| Formula | Space group | Case | Method | Remark | ΔE_f relative to the most stable O site (Ti-rich limit set by E_f = 0 for a native defect) [eV] | ΔE_f relative to the most stable O site (Si-rich limit set by E_f = 0 for a native defect) [eV] | Formation energy relative to the most stable O site, at the midpoint of the chemical potential range [eV] |
|---|---|---|---|---|---|---|---|
| Ti5Si3 | P63/mcm | O(i)-v(Ti) complex, Ti(6g) vacancy | RPBE | not checked against measurements; a lower pair with a displaced host atom isn't counted | 3.59 | 2.16 | 2.88 |